DFT results

AlBN2 in P3m1, +3% biaxial strain in the (0001) plane, other dimensions held | DFT (PBEsol) | hole mass (harmonic mean over directions) 0.840 m_e | energy relative to the unstrained cell 26.69 meV/atom | mean in-plane stress, positive in tension 16.38 GPa
tetragonal SnHfSr₂O₆ in P4/mmm, at 5 GPa | DFT (PBEsol) (remark: doubtful) | hole mass (harmonic mean over directions) 1.234 m_e
rhombohedral AlInO₃ in R3c, ε_biax = +3% in the (0001) plane | PBE+D3 | hole mass (harmonic mean over directions) 2.822 m_e
orthorhombic GeSc₂Se₂Te₂ in Imm2, -3.6% [001] uniaxial strain | DFT (PBE) | hole mass (harmonic mean over directions) 0.258 m_e | energy relative to the unstrained cell 12.58 meV/atom | uniaxial stress, positive in tension -4.576 GPa
monoclinic AlGaO₃, +3% strain along [010], no Poisson relaxation | DFT (PBEsol) | hole mass (harmonic mean over directions) 5.545 m_e
rhombohedral CoCuS₂ in R3̄m | r2SCAN meta-GGA | hole mass (harmonic mean over directions) 0.932 m_e
tetragonal Ti₂ZrPb₃O₉ in P4mm, +3% [110] uniaxial strain | DFT (PBE) | hole mass (harmonic mean over directions) 0.591 m_e | energy relative to the unstrained cell 4.802 meV/atom | uniaxial stress, positive in tension 3.349 GPa
monoclinic AlSc₂N₃ in C2/m, -4.5% strain along [100], no Poisson relaxation | DFT (PBE) (remark: doubtful: the gap is so narrow that the bands may be inverted) | hole mass (harmonic mean over directions) 0.415 m_e
triclinic ordered Mg₀.₂₅Cd₀.₂₅Zn₀.₅O in P1, P1 configuration, 73% heteroatomic pairs | DFT (PBE) | hole mass (harmonic mean over directions) 0.646 m_e | energy relative to the Cm order -11.20 meV/atom
monoclinic ordered Zr₀.₂₅Ti₀.₇₅O₂ in Cm, ε_biax = +0.8% in the (100) plane | GFN1-xTB (tight binding) | hole mass (harmonic mean over directions) 3.345 m_e | energy relative to the unstrained cell 0.767 meV/atom | mean in-plane stress, positive in tension 1.343 GPa
Hf3ZrO8 in P-4m2 | DFT (PBE) (remark: doubtful) | hole mass (harmonic mean over directions) 1.159 m_e
chalcopyrite ZnSiAs₂ in I4̄2d | PBEsol+U | hole mass (harmonic mean over directions) 0.166 m_e
orthorhombic ordered Sn₀.₅Ge₀.₅Se in Pmc2₁ | rev-vdW-DF2 | hole mass (harmonic mean over directions) 0.356 m_e
trigonal GaSc₂N₃ in P3̄m1, at the lattice parameters of Sc₂AlN₃ | WC | hole mass (harmonic mean over directions) 0.557 m_e
monoclinic Mg₃BeO₄ in Cm | DFT (PBE) (remark: doubtful) | hole mass (harmonic mean over directions) 1.191 m_e
CdMnS2 in R3m | DFT-LDA (remark: not the ground state; doubtful: the gap is so narrow that the bands may be inverted) | hole mass (harmonic mean over directions) 0.177 m_e
W4S3Se5 in P3m1, -2% biaxial strain in the (0001) plane | GFN1-xTB (tight binding) (remark: doubtful: it relaxed to a cell whose proportions differ from the given one's by over 8%) | hole mass (harmonic mean over directions) 1.233 m_e | energy relative to the unstrained cell 10.26 meV/atom | mean in-plane stress, positive in tension -4.690 GPa
ZrSnCl8 in P2 | DFT-LDA (remark: doubtful) | hole mass (harmonic mean over directions) 1.428 m_e
ZrMo2O8, sheet, +0.5% biaxial strain in its plane | DFT-LDA (remark: doubtful) | hole mass (harmonic mean over directions) 5.438 m_e
anatase TiO₂, ε_biax = +1% in the (110) plane | DFT (PBEsol) (remark: doubtful) | hole mass (harmonic mean over directions) 1.423 m_e [expt.: unstrained TiO2 (anatase, I41/amd): hole mass 0.8 m_e (298 K)]
rhombohedral ordered Ge₂Sn₀.₅Si₀.₅N₄ in R3m, ε_biax = +0.5% in the (0001) plane | revPBE | hole mass (harmonic mean over directions) 0.751 m_e | energy relative to the unstrained cell 0.840 meV/atom | mean in-plane stress, positive in tension 2.511 GPa
monoclinic HfZnO₃ in Cm | DFT-LDA (remark: doubtful) | hole mass (harmonic mean over directions) 1.157 m_e
Y2Al3BN6 in P3m1, on the lattice of Sc2Al3BN6 | r2SCAN meta-GGA | hole mass (harmonic mean over directions) 0.841 m_e
orthorhombic ordered Ti₀.₅Hf₀.₅O₂ in Cmmm, ε_biax = -0.8% in the (001) plane | GLLB-SC | hole mass (harmonic mean over directions) 2.370 m_e
trigonal Ga₃Sc₂AlN₆ in P3m1, -1% [0001] uniaxial strain | DFT (PBEsol) | hole mass (harmonic mean over directions) 0.719 m_e | energy relative to the unstrained cell 1.435 meV/atom | uniaxial stress, positive in tension -4.492 GPa
tetragonal ordered ZnTe₀.₅S₀.₅ in P4̄m2 | DFT-LDA | hole mass (harmonic mean over directions) 0.194 m_e
Cd4S3Se in P-43m, +2% uniaxial strain along [110], other dimensions held | DFT (PBE) | hole mass (harmonic mean over directions) 0.240 m_e | energy relative to the unstrained cell 2.143 meV/atom | uniaxial stress, positive in tension 1.531 GPa
hexagonal LiO in P63/mmc, +1% uniaxial strain along [11-20], other dimensions held | DFT (PBEsol) (remark: doubtful) | hole mass (harmonic mean over directions) 2.691 m_e
trigonal ordered In₀.₅Al₀.₅N in P3m1 | r2SCAN meta-GGA | hole mass (harmonic mean over directions) 0.488 m_e
zinc-blende GaP in F-43m, +3% shear strain between [110] and [001] | DFT-LDA | hole mass (harmonic mean over directions) 0.209 m_e [expt.: unstrained GaP (zincblende, F-43m): hole mass 0.62 m_e]
Sc5GaN6 in P-3m1 | r2SCAN meta-GGA | hole mass (harmonic mean over directions) 0.594 m_e | shear modulus (Hill average) 140.4 GPa | Young's modulus (Hill average) 346.1 GPa | elastic constant C11 431.6 GPa | elastic constant C12 123.6 GPa
hexagonal CsMgCl3 in P63/mmc, +0.75% uniaxial strain along [0001] | DFT-LDA | hole mass (harmonic mean over directions) 1.528 m_e | energy relative to the unstrained cell 0.258 meV/atom | uniaxial stress, positive in tension 0.432 GPa